DFT results

According to DFT (PBEsol), Li2RbTeF in P4/mmm has an elastic constant C44 of 5.81 GPa.
At the DFT (PBEsol) level, CdSnPb2Se4 in Pm shows a lowest optical phonon at the zone centre (negative if imaginary) of 20.37 cm⁻¹.
At the optB88-vdW level, LaNiSn in P4/nmm shows a formation energy of -0.42 eV per atom.
At the DFT (r2SCAN) level, B3NP2 in Imm2 shows a volume of 9.6 Å³ per atom.
According to N12-SX, NiFeHfSi2 in I-4m2 (-0.8% uniaxial strain along [001]) has a computed band gap of 0.00 eV.
At the DFT (r2SCAN) level, beta-CsSiH3 (remark: without LO-TO splitting) shows a highest zone-center phonon of 1955 cm⁻¹.
According to hybrid DFT (HSE06), NbTaSi2C4 in P3m1 has a formation energy of 0.09 eV per atom.
At the PET-MAD-S 1.6 (machine-learned potential) level, HgCd4SeTe4 in I-4 (-1.2% uniaxial strain along [110]) (remark: without LO-TO splitting) shows a highest zone-center phonon of 166 cm⁻¹.
According to DFT (PBEsol), Cd3MgTe4 in I-42m has a bulk modulus of 40 GPa.
At the rVV10 level, TiHf4S6Se4 in P3m1 (-0.5% uniaxial strain along [1-100]) (remark: without LO-TO splitting) shows a highest zone-center phonon of 317 cm⁻¹.
According to PET-OMat-S+D3(BJ) (machine-learned potential), BClBrI in P2_1/m (at 2 GPa) has a volume of 27.2 Å³ per atom.
According to DFT-LDA, AsTe2 in C2/m (+1.5% shear strain between [001] and [010]) has an energy relative to the unstrained cell of 0.127 meV/atom and a shear stress of 0.088 GPa.
According to DFT (PBEsol), InSc2Y3N6 in C2/m (+3.6% uniaxial strain along [010]) has a computed band gap of 0.54 eV.
According to DFT (PBEsol), AlIn2Zr3 in P4/mmm has a phonon-limited resistivity at 300 K of 20.4 μΩ cm.
At the GW (G0W0@r2SCAN) level, Ta2O5 in Pmmn (+3% uniaxial strain along [010], other dimensions held) shows a computed band gap of 3.59 eV. As measured, unstrained Ta2O5 (orthorhombic) has a band gap of 4.1 eV.
According to EAM (force field), Cu3Ti in P4/mmm (remark: doubtful: it relaxed to a cell whose proportions differ from the given one's by over 8%) has a volume of 13.5 Å³ per atom.